monoclinic TiNb₅C₆ [C2/m] was studied in DFT-r2SCAN, where its resistivity at 300 K of a square wire 8 nm wide in r2SCAN, with any correction for spin-orbit coupling equals 33.9 μΩ cm, its Drude lifetime of the electrons at 300 K in r2SCAN, with any correction for spin-orbit coupling equals 5.1 fs, its phonon-limited resistivity at 77 K by Ziman's formula in r2SCAN, with any correction for spin-orbit coupling equals 2.49 μΩ cm, its plasma energy in r2SCAN, with any correction for spin-orbit coupling equals 6.32 eV, its rise of the phonon-limited resistivity with temperature at 300 K in r2SCAN, with any correction for spin-orbit coupling equals 0.424 % per K and its ratio of the highest to the lowest resistivity by direction in r2SCAN, with any correction for spin-orbit coupling equals 1.14.

tetragonal NaIn₂Ga [P4/mmm] was studied in DFT-PBEsol, where its formation energy equals -0.05 eV/atom.